Computed values

O9SrTi2V2 (space group P1)
functional: DFT-r2SCAN
largest spin moment on one atom: 1.010 μB

Ga2InN5Y2 (space group I4mm)
functional: DFT-PBEsol
electron effective mass: 0.23 electron masses

AgLi2Na2Rb3Te4 (space group Fmm2)
functional: B3LYP
calculated band gap: 2.08 eV

CuLi2S2Se2Ta (space group Fmm2)
functional: DFT (LDA)
remark: doubtful
hole mass (harmonic mean over directions): 1.374 m_e